DFT results

Within r²SCAN, Ti substituting for Co at the Σ11 (113)[1-10] symmetric tilt grain boundary in fluorite CoSi2 (substituting on the most open Co site, one solute atom per 0.94 nm²) (remark: not checked against measurements) is found to have a segregation energy from its most stable form, off the lattice sites beside an empty Co site, in bulk CoSi2 (negative if bound) of -0.74 eV.
Within GGA-PBEsol, titanium substituting for cobalt at the coincidence interface between Si-terminated CoSi2(111) and Si-terminated 3C-SiC(111) (Γ = 1/1.10 atoms/nm², 9:13 interface supercell, twisted by 13.9°, SiC lattice strained 1.5% and 1.5%) (remark: not checked against measurements; an idealized interface, with no sites tried inside the SiC; may depend strongly on the coverage; the solute relaxes over 1 Å off that site) is found to have a segregation energy from its most stable form, off the lattice sites beside an empty Co site, in bulk CoSi2 (negative if bound) (most stable site) of -0.70 eV.